Computed values

Cl* on Mo(110) with 8.0 pre-adsorbed Cl* per nm², 1.12 nm² of surface per periodic cell by rev-vdW-DF2 (remark: this method missed its lab check on clean surfaces; the layer rearranges into a higher form than its reference, and a lower one may exist) -> binding energy to the surface (negative if bound) -3.37 eV, weakening of adsorption relative to the clean surface (positive if weaker) 1.05 eV